Calculated properties

- bismuth tin telluride (Bi2Sn2Te5) in P-3m1: r2SCAN + SOC (remark: The undoped crystal's own electrons and holes change the coefficient by 10 μV/K or more up to 10¹⁹ per cm³ at 300 K, up to 10²⁰ at 600 K and up to 10²⁰ at 900 K, and the second set's often at heavier doping and lower temperature too. Those values hang on the overlap, and on giving electrons and holes the same relaxation time. r2SCAN can close a real gap. HSE06 gives these bands no gap) undoped Seebeck coefficient with scattering by density of states (300 K) -12 μV/K, undoped Seebeck coefficient with scattering by density of states (600 K) -50 μV/K, undoped Seebeck coefficient with scattering by density of states (900 K) -41 μV/K
- aluminum antimonide (AlSb) in F-43m: r2SCAN + SOC undoped Seebeck coefficient with scattering by density of states (600 K) 472 μV/K, undoped Seebeck coefficient with scattering by density of states (900 K) 285 μV/K
- PdNi3Ti2HfAs4 in Pm: HSE06 + SOC undoped Seebeck coefficient with scattering by density of states (300 K) 4 μV/K, undoped Seebeck coefficient with scattering by density of states (600 K) 9 μV/K, undoped Seebeck coefficient with scattering by density of states (900 K) 15 μV/K
- monoclinic Ag2CO3: HSE06 + SOC undoped Seebeck coefficient with scattering by density of states (900 K) -891 μV/K
- thallium dysprosium telluride (TlDyTe2) in R-3m: r2SCAN + SOC (remark: The undoped crystal's own electrons and holes change the coefficient by 10 μV/K or more up to 10¹⁸ per cm³ at 900 K, and the second set's often at heavier doping and lower temperature too. Those values hang on the gap, and on giving electrons and holes the same relaxation time. r2SCAN usually makes a gap too narrow. In the DFT code and without spin-orbit coupling, HSE06 gives these bands a gap of 0.95 eV) undoped Seebeck coefficient with scattering by density of states (600 K) 517 μV/K, undoped Seebeck coefficient with scattering by density of states (900 K) 340 μV/K
- Sr-Al-Sn compound Sr3Al2Sn2 in Immm: r2SCAN + SOC (remark: The undoped crystal's own electrons and holes change the coefficient by 10 μV/K or more up to 10²¹ per cm³ at 300 K, up to 10²¹ at 600 K and up to 10²¹ at 900 K, and the second set's often at heavier doping and lower temperature too. Those values, of which some even have their sign reversed, hang on the overlap, and on giving electrons and holes the same relaxation time. r2SCAN can close a real gap. HSE06 gives these bands no gap) undoped Seebeck coefficient with scattering by density of states (300 K) -10 μV/K, undoped Seebeck coefficient with scattering by density of states (600 K) -7 μV/K, undoped Seebeck coefficient with scattering by density of states (900 K) -2 μV/K
- strontium magnesium chromium nitride (Sr2MgCrN4) in Pmmn: r2SCAN + SOC (remark: The undoped crystal's own electrons and holes change the coefficient by 10 μV/K or more up to 10¹⁸ per cm³ at 900 K, and the second set's often at heavier doping and lower temperature too. Those values hang on the gap, and on giving electrons and holes the same relaxation time. r2SCAN usually makes a gap too narrow. HSE06 gives these bands a gap of 1.97 eV) undoped Seebeck coefficient with scattering by density of states (600 K) -555 μV/K, undoped Seebeck coefficient with scattering by density of states (900 K) -475 μV/K
- Ba-Au compound BaAu2 in P6/mmm: HSE06 + SOC undoped Seebeck coefficient with scattering by density of states (300 K) 8 μV/K, undoped Seebeck coefficient with scattering by density of states (600 K) 14 μV/K, undoped Seebeck coefficient with scattering by density of states (900 K) 17 μV/K